compound & case & functional & remark & core-level Pd 3d5/2 binding energy (from the Fermi level, calibrated to one measured line) [eV] & core-level Pd 3d5/2 binding-energy shift (relative to the substrate's own line) [eV] \\
\hline
bare Pd(111) & surface Pd atom (bonded to 2 H and 9 Pd; 0.1 Å above the adsorbate-free surface's top heavy atom) beside reacted AsH3 (split into As (on Pd) and 3 × H (on Pd)), coverage 0.95 per nm² & RPBE ΔSCF on r2SCAN+rVV10 geometries & its lab check passed, but had no case like this; other products may be lower & 335.23 & 0.14 \\